Calculated properties

GGA-PBEsol predicts that Hg2ZnSeTe2 [P3m1] (at 6 GPa) has a theoretical energy gap of 0.00 eV.
GGA-PBEsol gives ordered BaZn$_{3.5}$Cd$_{0.5}$ [P$\bar{4}$m2, tetragonal] (under uniaxial strain of +2% in the [110] direction) a theoretical energy gap of 0.00 eV.
HSE12+SOC gives La$_{2}$Au$_{3}$Al$_{4}$Ge [P$\bar{4}$m2, tetragonal] (under uniaxial strain of -2% in the [100] direction) a theoretical energy gap of 0.00 eV.
HSEsol predicts that Ti2WAl2 [C2/m] (at 15 GPa) has a theoretical energy gap of 0.00 eV.
r²SCAN predicts that Pb$_{3}$Hg$_{2}$S$_{4}$Se [R3m, rhombohedral] (remark: doubtful: the gap is so narrow that the bands may be crossed or inverted) has a theoretical energy gap of 0.13 eV.
DD-RSH-CAM predicts that AlPGeS [P3m1, trigonal] has a theoretical energy gap of 1.83 eV.
r²SCAN predicts that NiPt$_{6}$In [P4/mmm, tetragonal] ((100) plane strained biaxially by -1%) has a theoretical energy gap of 0.00 eV.
vdW-DF-cx gives Ni$_{2}$Te [Cmcm, orthorhombic] a theoretical energy gap of 0.00 eV.
GGA-PBEsol gives AlGeTe$_{3}$ [P2$_{1}$/m, monoclinic] a theoretical energy gap of 0.00 eV.
LDA gives MoSeTe [P-3m1] a theoretical energy gap of 0.46 eV.
PBEsol+DMFT gives ScHf$_{4}$Fe$_{5}$ [P4/mmm, tetragonal] (in the ScTa$_{4}$Fe$_{5}$ lattice) a theoretical energy gap of 0.00 eV.
TASK gives W4Mo3 [I4/mmm] (+1% uniaxial strain along [110]) a theoretical energy gap of 0.00 eV.